First-principles data

At the DFT (PBE) level, a (001) slab of TbN (terbium(III) nitride) (Fm-3m) (4.9 Å thick film) shows a density of states within about 0.2 eV of the Fermi level of 2.722 states/eV per atom, a spin polarisation near the Fermi level of -97.13 % and a largest spin moment on one atom of 5.816 μB. At the DFT (PBE) level, a (001) slab of rock-salt tin antimonide (6.2 Å thick film) (remark: doubtful) shows a density of states within about 0.2 eV of the Fermi level of 0.475 states/eV per atom. At the DFT (PBEsol) level, PtPdGe2 (P21/m) shows a density of states within about 0.2 eV of the Fermi level of 0.259 states/eV per atom. At the revPBE level, SiGe (Iba2) (remark: doubtful) shows a density of states within about 0.2 eV of the Fermi level of 0.134 states/eV per atom. At the r²SCAN+D3(BJ) level, the (100) surface of SnPbGe2 (Pmn21) (6.6 Å film) shows a density of states within about 0.2 eV of the Fermi level of 0.344 states/eV per atom. According to r²SCAN+rVV10, a sheet of Hf2ZrSe4Te2 (C2/m) (2 layers) (remark: doubtful) has a density of states within about 0.2 eV of the Fermi level of 0.088 states/eV per atom. According to DFT (PBE), the (010) surface of Ta2VCN2 (Amm2) (18.1 Å film) has a density of states within about 0.2 eV of the Fermi level of 0.506 states/eV per atom. According to DFT (PBEsol), a (010) slab of IrCuGe2 (Pnnm) (13.1 Å thick film) has a density of states within about 0.2 eV of the Fermi level of 0.476 states/eV per atom. According to DFT (PBE), a thin (0001)-oriented layer of RhPd2 (approximately 14 Å thick, {111} in cubic notation) has a density of states within about 0.2 eV of the Fermi level of 2.139 states/eV per atom. At the DFT (r2SCAN) level, the (11-20) surface of Li5TlIn (R3m) (6.8 Å film) (remark: doubtful) shows a density of states within about 0.2 eV of the Fermi level of 0.472 states/eV per atom. According to DFT (r2SCAN), a (110) slab of CoPd2Ni (Pmm2) (10.6 Å thick film) has a density of states within about 0.2 eV of the Fermi level of 0.902 states/eV per atom, a spin polarisation near the Fermi level of -68.38 % and a largest spin moment on one atom of 2.228 μB. At the DFT (PBE) level, a (110) slab of HfTaNbC3 (I4mm) (6.8 Å thick film) shows a density of states within about 0.2 eV of the Fermi level of 0.231 states/eV per atom.